First-principles data

r2SCAN+rVV10//rev-vdW-DF2 run on reaction Al(CH3)3* → Al(CH3)2* + CH3* on the Al/Ir termination of IrAl(110) precovered by F at 9.8 per nm², slab area 1.02 × 10⁻¹⁴ cm² per cell (remark: the same calculation in rev-vdW-DF2 missed its lab check on clean surfaces' barriers; the layer has a lower arrangement that the search missed; the surface itself rearranges; the layer rearranges into a higher form than its reference, and a lower one may exist; the search may have missed a lower arrangement of the layer; may include a further rebuilding of the surface; an earlier saddle may be higher) finished: energy of the transition state relative to the gas-phase reactant = -2.89 eV
optB88-vdW//rev-vdW-DF2 run on the reaction Co(acac)3* → Co(CH3C(O)CHC(CH2)O)(acac)2* + H* on Co/Si-terminated CoSi(100) precovered with 1.3 acac per nm², 1.56 nm² cell, acac: acetylacetonate (remark: the same calculation in rev-vdW-DF2 missed its lab check on clean surfaces' barriers; any barrier to entering the layer is left out) finished: energy of the transition state relative to the gas-phase reactant = -0.35 eV
RPBE//rev-vdW-DF2 run on decomposition of SiI3OH* to SiI3* + OH* on the Si-terminated (10-11) facet of hexagonal-phase MoSi2 (remark: the surface itself rearranges) finished: energy of the transition state relative to the gas-phase reactant = 1.53 eV
rev-vdW-DF2 run on the reaction Ir(EtCp)(chd)* → Ir(cyclo[C(CHCH3)CHCHCHCH])(chd)* + H* on Ir(211) precovered with 7.7 NH per nm², 1.82 nm² cell, chd: 1,3-cyclohexadiene (remark: this method missed its lab check on clean surfaces' barriers) finished: energy of the transition state relative to the gas-phase reactant = -0.91 eV